* C in Fd-3m, interstitial Ar, neutral: DFT (PBEsol) (remark: from a small supercell, whose images affect the defect strongly) minimum argon–carbon separation r_min 1.47 Å, spring constant for stretching between argon and the closest carbon atom 49.6 eV/Å², distance from Ar to each of its 2nd to 3rd closest C neighbors 1.68 Å, Ar–C stretching force constant for the 2nd to 3rd nearest C atoms 17.1 eV/Å²